Calculations on Ga₂PdSc₂ [P4/mbm] with DFT-r2SCAN yield a Re(ε) at 633 nm of 3.2 and an Im(ε) at 633 nm of 19. Calculations on Au₂BaCaMg [I4̄m2] with DFT-r2SCAN yield a Re(ε) at 633 nm of -8.8 and an Im(ε) at 633 nm of 13. Calculations on Al₃CuMg [Pnma] with DFT-r2SCAN yield a Re(ε) at 633 nm of -16 and an Im(ε) at 633 nm of 42. With DFT-r2SCAN, we obtain for Ac₂LiPt₄Si₃ [P4̄m2] a Re(ε) at 633 nm of -1.3 and an Im(ε) at 633 nm of 13. Calculations on BLaNi₃Pd [P6/mmm] with DFT-r2SCAN yield a Re(ε) at 633 nm of 5.3 and an Im(ε) at 633 nm of 23. Calculations on Y2RhIr [P4/mmm] with DFT-r2SCAN yield a Re(ε) at 633 nm of -7.7 and an Im(ε) at 633 nm of 9.9. Calculations on CoGeZn [P4₂/mmc] with DFT-r2SCAN yield a Re(ε) at 633 nm of 3.7 and an Im(ε) at 633 nm of 6.4. Calculations on Cu3Zn [Pmmn] with DFT-r2SCAN yield a Re(ε) at 633 nm of -20 and an Im(ε) at 633 nm of 7.6. Calculations on InZn₅Zr₆ [Immm] with DFT-r2SCAN yield a Re(ε) at 633 nm of 4.4 and an Im(ε) at 633 nm of 26. Calculations on BaIr₂Sn₂ [I4/mmm] with DFT-r2SCAN yield a Re(ε) at 633 nm of 2.6 and an Im(ε) at 633 nm of 16. Calculations on Ag₄S₅Sb [I4/m] with DFT-r2SCAN yield a Re(ε) at 633 nm of 1.3 and an Im(ε) at 633 nm of 5.8. With DFT-r2SCAN, we obtain for Au₂MgNb [P4/mmm] a Re(ε) at 633 nm of -5.7 and an Im(ε) at 633 nm of 17. Calculations on STa₆ [P1̄] with DFT-r2SCAN yield a Re(ε) at 633 nm of 4.9 and an Im(ε) at 633 nm of 29. With DFT-r2SCAN, we obtain for Cu₃InSe₄ [I4̄2m] a Re(ε) at 633 nm of 1.3 and an Im(ε) at 633 nm of 0.71. With DFT-r2SCAN, we obtain for Ir₂MnRu [I4/mmm] a Re(ε) at 633 nm of -3.5 and an Im(ε) at 633 nm of 47. Calculations on Rh2AgSn4 [R-3m] with DFT-r2SCAN yield a Re(ε) at 633 nm of -2.9 and an Im(ε) at 633 nm of 14. Calculations on Au₆CuZn₂ [P4₂/mnm] with DFT-r2SCAN yield a Re(ε) at 633 nm of -15 and an Im(ε) at 633 nm of 4.6. With DFT-r2SCAN, we obtain for Ag₈Al₂Mg [C2/m] a Re(ε) at 633 nm of -14 and an Im(ε) at 633 nm of 9.2. With DFT-r2SCAN, we obtain for BaGa₂PdPt [P4/nmm] a Re(ε) at 633 nm of -7.8 and an Im(ε) at 633 nm of 13. Calculations on NbW2 [P-3m1] with DFT-r2SCAN yield a Re(ε) at 633 nm of -3.9 and an Im(ε) at 633 nm of 23. Calculations on Al₁₄Ni [P4₂/mnm] with DFT-r2SCAN yield a Re(ε) at 633 nm of -49 and an Im(ε) at 633 nm of 26. With DFT-r2SCAN, we obtain for AgZn₃ [P6̄m2] a Re(ε) at 633 nm of -19 and an Im(ε) at 633 nm of 31. With DFT-r2SCAN, we obtain for ordered W₀.₄Mo₀.₆ [I4/mmm] a Re(ε) at 633 nm of 3.6 and an Im(ε) at 633 nm of 30. With DFT-r2SCAN, we obtain for Pd₃Se₂Te₂ [C2/m] a Re(ε) at 633 nm of -15 and an Im(ε) at 633 nm of 18. Calculations on CoPdY₂ [P4/mmm] with DFT-r2SCAN yield a Re(ε) at 633 nm of 1.3 and an Im(ε) at 633 nm of 17. With DFT-r2SCAN, we obtain for Mo2Ni9Zn [P4/mmm] a Re(ε) at 633 nm of -6.3 and an Im(ε) at 633 nm of 41. Calculations on PdRhY₂ [P4/mmm] with DFT-r2SCAN yield a Re(ε) at 633 nm of -4.8 and an Im(ε) at 633 nm of 8.4. Calculations on VCoAl2 [P4/mmm] with DFT-r2SCAN yield a Re(ε) at 633 nm of -2.5 and an Im(ε) at 633 nm of 18. Calculations on Pt₄Si₃Y₂Zn [P4̄m2] with DFT-r2SCAN yield a Re(ε) at 633 nm of -5.0 and an Im(ε) at 633 nm of 12. Calculations on CaCuNiSi [R3m] with DFT-r2SCAN yield a Re(ε) at 633 nm of -4.2 and an Im(ε) at 633 nm of 8.5. Calculations on Mg4In7Bi [C2/m] with DFT-r2SCAN yield a Re(ε) at 633 nm of -35 and an Im(ε) at 633 nm of 24. Calculations on Y2MgAg3 [P-3m1] with DFT-r2SCAN yield a Re(ε) at 633 nm of -6.1 and an Im(ε) at 633 nm of 8.6.